Calculated properties

r²SCAN+rVV10 gives Cs2Se3 (Cmc21) a net magnetization of 0.00 Bohr magnetons per atom.
r²SCAN+rVV10 gives Cu2GaSe2I (Cmc2_1) a net magnetization of 0.00 Bohr magnetons per atom.
DFT (r2SCAN) gives Ti2Fe3Si (P6_3/mmc) a net magnetization of 0.67 Bohr magnetons per atom.
DFT (r2SCAN) gives LiW2BO8 (Pc) a net magnetization of 0.00 Bohr magnetons per atom.
r²SCAN+rVV10 predicts that TlMoTe (P6_3/mmc) has a net magnetization of 0.00 Bohr magnetons per atom.
DFT (r2SCAN) predicts that Ca2VWO6 (P2_1/c) has a net magnetization of 0.00 Bohr magnetons per atom.
DFT (r2SCAN) gives LiOsWO6 (P312) a net magnetization of 0.00 Bohr magnetons per atom.
r²SCAN+rVV10 predicts that sodium metaborate dihydrate (NaH4BO4) (C2) has a net magnetization of 0.00 Bohr magnetons per atom.
DFT (r2SCAN) gives KCrMoF6 (I-4m2) a net magnetization of 0.00 Bohr magnetons per atom.
DFT (r2SCAN) gives SrZnBiH (P6_3mc) a net magnetization of 0.00 Bohr magnetons per atom.
DFT (r2SCAN) predicts that SrAlO(BO3) (P-6) has a net magnetization of 0.00 Bohr magnetons per atom.
r²SCAN+U predicts that Cr3WO8 (Cmmm) (remark: the magnetic order is undecided) has a net magnetization of 0.67 Bohr magnetons per atom.
r²SCAN+rVV10 predicts that CsAg3O2 (P-3m1) has a net magnetization of 0.00 Bohr magnetons per atom.
DFT (r2SCAN) gives CsLi2Tl2Sn2 (R-3m) a net magnetization of 0.00 Bohr magnetons per atom.
HSEsol gives LiSrP (P6_3/mmc) a net magnetization of 0.00 Bohr magnetons per atom.
HSEsol predicts that Cd2GeSe4 (Pmn2_1) has a net magnetization of 0.00 Bohr magnetons per atom.